RbGaI3 (P21/c)
functional: DFT-r2SCAN
magnetic moment per atom: 0.00 μB per atom

Y6MgNi2 (Immm)
functional: DFT-r2SCAN
K0: 53 GPa

orthorhombic Ta₃O₇F (Cmmm)
functional: DFT-r2SCAN
cell volume per atom: 14.2 Å3/atom

(10-13) hexagonal GaCuMn surface (P6₃/mmc)
functional: DFT-r2SCAN
E_surf: 1.39 J m⁻²

orthorhombic CoYGe (Pnma)
functional: r²SCAN+DMFT at 600 K with a fixed double counting
remark: with mostly assumed scattering
paramagnetic DMFT electronic thermal conductivity at 600 K: 11.2 W m-1 K-1

Y5Si4 (Cmce)
functional: DFT-r2SCAN
remark: the magnetic order is undecided
largest site-resolved magnetic moment: 0.09 μ_B
μ_0M_s: 0.03 T
magnitude of the spin polarization at the Fermi level: 45 %

tetragonal ordered ZnTe₀.₅S₀.₅ (I-42d)
functional: DD-r²SCANH with spin-orbit coupling
DD-r²SCANH direct–fundamental gap difference Eg,dir − Eg: 0.00 eV

trigonal CrHoTeO₆ (P-31c)
functional: Boltzmann equation in r²SCAN+U
wave-like tunneling fraction of the lattice thermal conductivity at 300 K from the Boltzmann transport equation with r2SCAN+U: 2.32 %
average phonon linewidth-to-frequency ratio at 300 K from the Boltzmann transport equation with r2SCAN+U: 0.76 %

Mg2CdZn2S5 (I-4m2)
functional: r²SCAN+rVV10
crystal density: 3.47 g/cm³
ΔE vs. competing phases: 38 meV per atom
cohesive energy of the solid: 3.56 eV/atom

rhombohedral W₃Nb₅ (R-3m)
functional: DFT-r2SCAN
K0: 221 GPa

orthorhombic ZnNaGe (Imm2)
functional: isotropic Eliashberg theory in PBEsol
isotropic Eliashberg Tc: 2.8 K

Zr2SnC MAX phase (P63/mmc), element: C
functional: a learned potential, harmonic, on a structure that the potential relaxed and DFT didn't
lowest Γ-point optical phonon frequency from a machine-learned potential (negative if imaginary): 71 cm-1
ML-potential frequency of the top Gamma-point phonon excluding the LO shift: 582 cm-1
lowest phonon frequency at cell-doubling wavevectors from a machine-learning potential (negative if imaginary): 42 cm-1
most negative phonon frequency (MLIP, 0 if no imaginary modes): 0 cm-1
phonon ω_max (MLIP): 586 cm-1
average phonon frequency from a machine-learning interatomic potential: 266 cm-1

tetragonal MgSb₂ (I4₁22)
functional: AMSET without the carriers' screening of phonons (r²SCAN's bands fitted to HSE06's, with spin-orbit coupling)
electron mobility at 600 K (AMSET): 111 cm² V⁻¹ s⁻¹
n-type PF_max at 600 K calculated with AMSET: 47.2 μW/(cm K²)
Seebeck coefficient calculated with AMSET at 600 K and an electron concentration of 10¹⁹ cm⁻³: -384 uV/K
peak n-type ZT at 600 K with an assumed lattice thermal conductivity: 1.45
AMSET-calculated n-type mobility at 600 K along the axis with the second-highest mobility: 133 cm² V⁻¹ s⁻¹
intrinsic electron–polar-phonon scattering rate at 600 K: 47.2 per ps

orthorhombic InScSe₃ (Cmc2₁)
functional: r²SCAN+rVV10
shear modulus: 16 GPa
elastic modulus: 42 GPa

triclinic La₃CI₅ (P-1)
functional: DFT-HSE06
Heyd–Scuseria–Ernzerhof (HSE06) energy gap Eg: 0.55 eV

W3Co3N (Fd-3m)
functional: DFT-r2SCAN
E_f: -0.06 eV/atom

grattarolaite (Fe₃O₇P)
functional: r²SCAN+U
remark: without scattering by spins
κL along a at 300 K (BTE, r2SCAN+U): 4.27 W m-1 K-1
lattice thermal conductivity along the b axis at 300 K (BTE, r2SCAN+U): 4.27 W m-1 K-1
phonon thermal conductivity in the c direction at 300 K from the BTE with r2SCAN+U force constants: 4.63 W m-1 K-1
lattice thermal conductivity along the most conductive direction at 300 K (BTE, r2SCAN+U): 4.63 W m-1 K-1
r2SCAN+U BTE mean phonon thermal conductivity at 300 K neglecting phonon-isotope scattering: 4.39 W m-1 K-1

(101) monoclinic Sn₂Ba₃N₂ surface (P2₁/m)
functional: DFT-r2SCAN
WF: 2.23 eV

tetragonal BeCu₂SiTe₄ (I-4)
functional: r²SCAN+rVV10
lattice contribution to the thermal conductivity along a at 300 K (Boltzmann transport, r2SCAN functional): 12.65 W m-1 K-1
lattice thermal conductivity along the b axis at 300 K (BTE, r2SCAN): 12.65 W m-1 K-1
lattice thermal conductivity along [001] at 300 K obtained by solving the BTE with r2SCAN force constants: 12.21 W m-1 K-1
phonon mean free path at 50% cumulative lattice thermal conductivity at 300 K (BTE, r2SCAN): 173.2 nm
isotopically pure average lattice thermal conductivity at 300 K (r2SCAN, BTE): 12.95 W m-1 K-1
relative weight of four-phonon processes in the scattering of heat-conducting phonons at 300 K from r2SCAN with van der Waals interactions: 13.3 %

rhombohedral GaCdSbS (R3m)
functional: r²SCAN's bands fitted to HSE06's (with spin-orbit coupling)
HSE06 band gap of the underlying bands, including spin–orbit coupling: 0.68 eV

zinc-blende GaN (F-43m), (110) surface
functional: r²SCAN+rVV10
E_surf: 2.26 J m⁻²

CdBeS2 (Pna21)
functional: DFT-r2SCAN
EPC constant λ at a p-type doping level of 0.1 holes/atom (r2SCAN): 0.45
logarithmic average phonon frequency ω_log at 0.1 holes per atom in r2SCAN: 21.1 meV
r2SCAN superconducting transition temperature from anisotropic theory with 0.1 holes per atom: 1.4 K
r2SCAN superconducting transition temperature at a doping of 0.1 holes per atom: 1.4 K

tetragonal HgCu₂SiSe₄ (I-42m)
functional: DFT-HSE06
computed direct gap Eg^dir: 0.95 eV

tetragonal YB₄ (yttrium tetraboride) (P4/mbm)
functional: DFT-r2SCAN
r2SCAN resistivity of a square wire of width 8 nm at 300 K, including any spin-orbit correction: 33.2 μΩ cm
Drude relaxation time at 300 K (r2SCAN, with any spin-orbit correction): 24.0 fs
phonon contribution to the electrical resistivity at 77 K (Ziman formula): 1.56 μΩ cm
r2SCAN plasma energy including any spin-orbit correction: 3.36 eV
temperature coefficient of the phonon-limited resistivity at 300 K (r2SCAN, with any spin-orbit correction): 0.482 % per K
ratio of worst-direction to best-direction resistivity in r2SCAN, after any SOC correction: 1.91

(321) tetragonal ordered In₀.₇₅Ga₀.₂₅Te surface (I-42m)
functional: DFT-r2SCAN
E_surf: 0.21 J m⁻²

orthorhombic Sc₄BS₃ (Cmmm)
functional: DFT-r2SCAN
shear modulus: 75 GPa
elastic modulus: 182 GPa

InTeS (P21), (001) surface
functional: r²SCAN+rVV10
E_surf: 0.15 J m⁻²

Ni (Fm-3m), (111) surface
functional: DFT-r2SCAN
WF: 4.88 eV
expt.: work function 5.22 eV (fcc, single crystal, (111) face, thermionic emission)

wurtzite-derived MoZn₃N₄
functional: Boltzmann equation in r²SCAN
wave-like tunneling fraction of the lattice thermal conductivity at 300 K from the Boltzmann transport equation with r2SCAN: 1.00 %
anisotropy factor κ_lat(max)/κ_lat(min) at T = 300 K from the BTE with the r2SCAN meta-GGA: 1.21
lattice thermal conductivity along the least conductive direction at 300 K (BTE, r2SCAN): 28.99 W m-1 K-1
average relative linewidth ⟨Γ/ω⟩ at 300 K from the r2SCAN phonon Boltzmann equation: 1.10 %
BTE-calculated mean phonon thermal conductivity κph at 300 K using the r²SCAN functional: 31.49 W m-1 K-1

P4ON6 (Pnnm)
functional: an optimally tuned hybrid
computed bandgap energy: 7.26 eV

monoclinic Pt₂MnSe₆ (C2/m)
functional: DFT-r2SCAN
cell volume per atom: 20.9 Å3/atom

MgCdZn2Te4 (I-42m)
functional: DFT-r2SCAN
largest principal value of the r2SCAN BTE lattice thermal conductivity tensor at 300 K: 6.64 W m-1 K-1